ZrSnS4 [P2/m] / CHGNet 0.3.0+D3(BJ) (machine-learned potential) / atomic volume: 22 Å³/atom
LaNi4Pt [Cmmm] / DFT-r2SCAN (remark: doubtful: it includes the strain energy of another functional's geometry) / E_mix (ref. LaNi5 and LaPt5, both P6/mmm): -93.49 meV/atom
Rh5PtB6 [R32], neutral Rh vacancy (site 2 of 2), 24-atom cell, from the pure elements / DFT-PBEsol / E_f: 3.0 eV
HfSiC2 [R3m], (11-20)-oriented surface, 6.6 Å thick film / HSE06@PBE / conduction band minimum below the vacuum level: 2.6 eV